With r²SCAN+rVV10, we obtain for the Si(100)/RuAl2(001) interface a work of separation of 2.78 J/m², a shortest distance across of 2.27 Å and an interface dipole of 0.0538 eV.
With r²SCAN+rVV10 with HSE06 band edges, we obtain for As2Te3(100) covered by PbClF(001) a valence offset (film less substrate) of -3.10 eV and a conduction offset (film less substrate) of 0.526 eV.
With r²SCAN+rVV10, we obtain for P4/nmm SnO(001) on P4/nmm WO3(001) a work of separation of 0.578 J/m², a shortest distance across of 2.97 Å and an interface dipole of -2.27 eV.
With r²SCAN+rVV10, we obtain for the TaB2(10-11)/InNbO4(110) interface (remark: this method failed a lab check: work of separation) a work of separation of 1.50 J/m².
Calculations on Cu(001) on a WC-terminated ζ-Fe2N-structured W2C(110) substrate with r²SCAN+rVV10 yield a work of separation of 3.32 J/m², a work of adhesion (at most twice the metal's surface energy) of 3.32 J/m², a contact angle of 49.9 degrees and a spacing of 1.45 Å.
With r²SCAN+rVV10, we obtain for the Sb(0001)/CaI2(0001) interface (remark: this method failed a lab check: work of separation) a work of separation of 0.215 J/m².
Calculations on Y5Ge3 on Ge(111) with DFT (r2SCAN) yield an interface energy of -0.0456 J/m².
Calculations on the P(010)/SnSe(100) [Pnma] interface with r²SCAN+rVV10 yield a work of separation of 0.397 J/m², a shortest distance across of 3.52 Å and an interface dipole of 0.0764 eV.